DFT results

| Formula | Symmetry | Case | Method | Computed band-gap energy [eV] |
|---|---|---|---|---|
| PbSnSi₈Ge₈C₂ | No. 1 | - | GFN1-xTB (tight binding) | 0.00 |
| (101̄0)-oriented AlCo₃Zr₂ surface | No. 194 | 4.4 Å thick | HSE03 | 0.00 |
| Mg5Zn | P4/mmm | (110) surface, 4.5 Å film | r²SCAN-L | 0.00 |
| BeLi₂Si | No. 44 | - | HSEsol | 0.71 |
| MgPbSSe | P-6m2 | (11-20) surface, 4.0 Å film | HISS | 3.01 |
| (101̄0)-oriented AgRbF₂ surface | No. 166 | 5.9 Å thick | DFT-LDA | 1.35 |
| YPSe₄ | No. 2 | freestanding sheet, 1 ML | rVV10 | 1.29 |
| Ti5In2Sn | I4/mmm | (100) surface, 4.1 Å film | HSE | 0.00 |
| BaIrRhB2 | I-4m2 | - | HSE | 0.00 |
| CuPd₃Ba₃ | - | film, in (001) orientation,, slab thickness of about 15 Å, surface indexed in the ordered cell | GGA-PBEsol | 0.00 |
| In5AlAs2P2Sb2 | Pm | - | r²SCAN | 0.00 |
| (111)-oriented In₂Sc₆N surface | No. 225 | 10.3 Å thick | HISS | 0.00 |